DFT results

DFT-HSE06 gives GaIn₂AlN₄ [I4̄] (remark: doubtful: it includes the strain energy of another functional's geometry) a ΔE_mix vs. I4̄2m In₃GaN₄ and I4̄2m Al₃GaN₄ of 7.283 meV/atom.